{"formula": "CrB-type NbB", "sg": "Cmcm", "case": "-0.8% biaxial strain in the (001) plane", "xc": "HSE06 hybrid DFT", "wavenumber of the lowest-lying optical phonon at the Brillouin zone centre (negative if imaginary) [1/cm]": 226.1}